When an erbium dopant on a gallium site (Er_{Ga}) in gallium(III) antimonide-I is calculated with DD-RSH-CAM, the Er–Sb nearest-neighbour bond length for charge 0 is 2.91 Å and the displacement of Er from the lattice site in charge state 0 is 2.27 Å.